We ran transition-state theory on HSE06-D3(BJ)//r²SCAN+rVV10 on the reaction [C2H3O2]* + Hf(NMe2)4 → NMe2* + [C2H3O2]Hf(NMe2)3 (Hf(NMe2)4 = tetrakis(dimethylamido)hafnium) at a full inhibitor layer of acetic acid (bound by AcOH + OH* → C2H3O2* + H2O; 0.7 per nm²) on methylated amorphous SiO2 (a model of SiOCH), with 2.8 Si-CH3 and 1.4 OH per nm² (1.45 nm² cell, gas at 10 Pa) (remark: not checked against measurements; a higher saddle may lie on the way; an unconfirmed saddle; one patch of a glass that a learned potential made; the slab may have a lower form; with estimated vibrations) and found that its log10 of the rate constant from the adsorbed state in s⁻¹ at 250 °C is -2.7.
When an O atom (neighbours Ga at 1.83 Å (which has 4 O), Zn at 1.89 Å (4 O), Ga at 2.00 Å (4 O), In at 2.65 Å (6 O); 2.06 Å from the defect) at an O vacancy (charge +2; the missing O was bonded to 2 Ga and 1 Zn; nearest metals Ga at 1.9 Å, Zn at 1.9 Å, Ga at 2.0 Å, Zn at 3.2 Å and Zn at 3.3 Å) in a-InGaZnO₄ (cooling rate 3 K/ps) (spectral broadening 1 eV, measured ZnO peak used as the energy calibration standard) is calculated with r²SCAN with half a core hole (remark: not checked against measurements; a learned potential made the glass), the peak absorption cross section at the oxygen K edge (1st peak out of 2) is 1.22 Mb and the σ_peak (O K-edge, 2nd of 2 peaks) is 0.45 Mb.